With DFT-PBEsol, we obtain for Lu2PtAl3 (space group R-3m) (in the La2PtAl3 lattice) a room-temperature resistivity of 39 μΩ-cm.
With GFN1-xTB (tight binding), we obtain for Ga4PAs2Sb (space group I-4) (-3% uniaxial strain along [110], other dimensions held) (remark: without LO-TO splitting) a highest Γ-point phonon frequency of 316 cm⁻¹.
Calculations on Ca2PdAu (space group Fm-3m) with revTPSS yield an electronic DOS in a window of about ±0.2 eV centered on the Fermi energy of 0.449 states/eV per atom and a mean Fermi speed of 7.076 10⁵ m/s.
Calculations on In6NP4As (space group P3m1) with PBEsol+D3(BJ) yield a calculated band gap of 0.0 eV.
With LAK, we obtain for Al2Te5 (space group I4/m) a calculated band gap of 1.6 eV.
With DFT-PBEsol, we obtain for LiHgSBr (space group P3m1) a bulk modulus B0 of 36 GPa.
Calculations on HfPdAgAl (space group F-43m) with HISS (remark: without LO-TO splitting) yield a highest Γ-point phonon frequency of 228 cm⁻¹.
With DFT-PBEsol, we obtain for VSn3 (space group I4/mmm) an electronic DOS in a window of about ±0.2 eV centered on the Fermi energy of 0.824 states/eV per atom, a mean Fermi speed of 4.009 10⁵ m/s and a spin polarization near EF of 39.61 %.
Calculations on barium aluminum oxide (BaAl2O4) (space group Ama2) (under biaxial strain of +2% in the (001) plane, other dimensions fixed) with DFT-PBEsol (remark: without LO-TO splitting) yield a highest Γ-point phonon frequency of 888 cm⁻¹.
With DFT-r2SCAN, we obtain for Ga2AlP2As (space group P3m1) ((0001)-plane biaxial strain: +1.2%) an energy relative to the unstrained structure of 3.413 meV atom⁻¹ and a mean in-plane stress σ∥ (positive = tensile) of 2.214 GPa.
Calculations on MgNi (space group P4/mmm) with r2SCAN+SOC yield an electronic DOS in a window of about ±0.2 eV centered on the Fermi energy of 0.374 states/eV per atom.
Calculations on La2Pt3Si (space group Pmm2) with N12 yield a heat of formation of -1.1 eV per atom.